DFT results

Q: What does HSE06 on r2SCAN geometries give for a Ga atom (bonded to 4 O at 1.83 to 1.87 Å) (the higher in coupling of 2 such) in amorphous In-Ga oxide (In:Ga = 1:2) (defect-free, quenched sample 6) (remark: such values missed their lab check; a learned potential made the glass)?
A: The quadrupole coupling C_Q of ⁷¹Ga is 15.9 MHz.